Calculated properties

compound  system  functional  remark  Pt-Pt bond length (min) [Å]  maximum Pt–Pt bond length [Å]  interatomic distance of the Pt-Si bond (substrate to adsorbate) [Å]
clean Pt(111) surface  surface Pt atom (bonded to 9 Pt, and to Si of the adsorbate; 0.2 Å above the adsorbate-free surface's top heavy atom) beside reacted SiMe3(NHSiMe3) (split into C5H16NSi2 (on Pt) and CH3 (on Pt)), surface coverage 0.94 nm⁻²  r²SCAN+rVV10  other products may be lower  2.76  2.90  2.30